Simulation summary

Task: estimate the PBEsol+D3(BJ) result for a carbon-on-phosphorus substitution (C_P) in KPPb (space group P63mc) (25% C) (remark: doubtful).
Answer: net spin magnetic moment per cell 0.225 Bohr magnetons and maximum local spin moment 0.175 Bohr magnetons

Task: estimate the r2SCAN result for a zinc-on-manganese substitution (Zn_Mn) in φ-Al10Mn3 (1 in 6) (remark: doubtful).
Answer: net spin magnetic moment per cell 8.408 Bohr magnetons

Task: estimate the vdW-DF2 result for S substituting for O (site 4 of 4) in SrVSi2O7 (space group Cmcm) (1 in 28).
Answer: net spin magnetic moment per cell 4.001 Bohr magnetons and maximum local spin moment 0.959 Bohr magnetons

Task: estimate the r2SCAN+rVV10 result for the neutral oxygen self-interstitial (O_i) in BaMnO8S2 (space group P321) (36-atom cell).
Answer: net spin magnetic moment per cell 15 Bohr magnetons and maximum local spin moment 4.385 Bohr magnetons

Q: What does mTASK give for a neutral palladium monovacancy (V_Pd) in Cl2OPd2 (space group I41/amd) (30-atom cell)?
A: The net spin magnetic moment per cell is 2.007 Bohr magnetons and the maximum local spin moment is 0.354 Bohr magnetons.

Task: estimate the PBEsol result for a neutral fluorine monovacancy (V_F) (next to 2 Li and 2 Mn) in F5Li2Mn (space group C2/c) (32-atom cell) (remark: doubtful).
Answer: net spin magnetic moment per cell 0.056 Bohr magnetons and maximum local spin moment 3.555 Bohr magnetons

Task: estimate the r2SCAN result for a neutral mercury monovacancy (V_Hg) (site 1 of 3) in ordered Hg0.375Zn0.625S (space group Pm) (32-atom cell) (remark: doubtful: the moment doesn't fit the electron count, so bands are partly filled on this k-mesh).
Answer: net spin magnetic moment per cell 0.980 Bohr magnetons and maximum local spin moment 0.273 Bohr magnetons

Q: What does r2SCAN+rVV10 give for a nitrogen-on-oxygen substitution (N_O) in O6RuScSr2 (space group R-3) (1 in 18) (remark: not the ground state)?
A: The net spin magnetic moment per cell is 6 Bohr magnetons and the maximum local spin moment is 1.742 Bohr magnetons.

Task: estimate the LDA result for a silicon-on-germanium substitution (Si_Ge) in D03 Fe3Ge (1 in 8) (remark: doubtful).
Answer: net spin magnetic moment per cell 41.28 Bohr magnetons

Task: estimate the r2SCAN+rVV10 result for a sulfur-on-oxygen substitution (S_O) in CsIrO4Rb2 (space group I-4m2) (1 in 16).
Answer: net spin magnetic moment per cell 8 Bohr magnetons and maximum local spin moment 0.783 Bohr magnetons

Q: What does BEEF-vdW give for an arsenic-on-silicon substitution (As_Si) (site 5 of 5) in Ge3Si5Sn4 (space group P3m1) (1 in 15) (remark: doubtful)?
A: The net spin magnetic moment per cell is 0.276 Bohr magnetons and the maximum local spin moment is 0.024 Bohr magnetons.

Task: estimate the r2SCAN+D3(BJ) result for Mo substituting for Ga in zinc-blende GaP (space group F-43m) (1 in 16).
Answer: net spin magnetic moment per cell 1 Bohr magnetons and maximum local spin moment 0.646 Bohr magnetons